Computed values

| compound | space group | functional | result |
|---|---|---|---|
| YUCl$_6$ | R$\bar{3}$, rhombohedral | r2SCAN+U | mean Bader basin volume (Y) 14.1 Å³; mean Bader basin volume (U) 22.0 Å³; mean Bader basin volume (Cl) 33.8 Å³ |
| ZrPo | P63/mmc | DFT-r2SCAN | shear modulus 50.6 GPa; Young's modulus 127 GPa; Poisson ratio 0.25; density 9.53 g/cm³; hydrostatic bulk modulus 84.0 GPa; universal anisotropy index 1.6 |